Calculated properties

Compound	System	Theory	Remark	Smallest Al-to-F distance r_min [Å]	Average bond vector change in regions remote from the dopants [Å]
freestanding (101)-oriented tetragonal ZrO2 (P42/nmc) thin film with a thickness of 6 cation layers	1 aluminum in place of zirconium with 1 fluorine in place of oxygen per 45 Å² cell, outermost cation layer, clean, Miller indices from a 3.6×3.6×5.2 Å cell	r2SCAN+rVV10	not checked against measurements	3.33	0.02